Calculated properties

crystal  symmetry  functional  E_form [eV/atom]
LaB3N4  No. 187  r2SCAN  -1.32
CaF  P4/nmm  r2SCAN  -3.15